DFT results

TiSn2S3Se3 (P3m1) / r²SCAN+D3(BJ) / volume 23.2 Å³/atom
LaGa2N3 (P-3m1) / DFT (PBEsol) / volume 12.0 Å³/atom